Crystal, Symmetry, Theory, Result
Rb2Sr(O2)2Ne, I-42d, DFT-r2SCAN, electronic dielectric permittivity εel (r2SCAN meta-GGA) 2.57
Cs₂I, No. 62, DFT-PBE, net spin moment 0.00 μ_B/atom
Li₄SeO₅, No. 87, DFT-r2SCAN, average volume per atom 8.4 A^3/atom
BaZnSiO₄, No. 173, DFT-PBE, net spin moment 0.00 μ_B/atom